Calculated properties

With HSE, we obtain for the (110) facet of FeNi (No. 141) (9.9 Å thick film) a density of states within about 0.2 eV of the Fermi level of 0.239 states/eV per atom, a spin polarisation near the Fermi level of 30.79 % and a largest spin moment on one atom of 3.368 μB.
With WC, we obtain for the (100) facet of CaFeNiSi<sub>2</sub> (No. 119) (5.8 Å thick film) a density of states within about 0.2 eV of the Fermi level of 0.660 states/eV per atom, a spin polarisation near the Fermi level of -23.27 % and a largest spin moment on one atom of 2.023 μB.
With WC, we obtain for the (11-20) surface of Mg2Au4AgAl (R-3m) (11.4 Å film) a density of states within about 0.2 eV of the Fermi level of 0.312 states/eV per atom.
Calculations on Ti4RhAg (P4/mmm) with HISS yield a density of states within about 0.2 eV of the Fermi level of 0.402 states/eV per atom.